Computed values

Task: estimate the GGA-PBEsol result for CuInSn2 in P-3m1.
Answer: ΔHf 0.0 eV/atom

Q: What does r2SCAN+D3(BJ) give for AgBaF6Ga in P312 (remark: doubtful: it includes the strain energy of another functional's geometry)?
A: The ΔHf is -2.9 eV/atom.

Task: estimate the GGA-PBE result for Cr6GaPb in Pm-3.
Answer: ΔHf 0.3 eV/atom

Q: What does GGA-PBE give for TaSbO5 in P2/m (remark: doubtful: it includes the strain energy of another functional's geometry)?
A: The ΔHf is -2.0 eV/atom.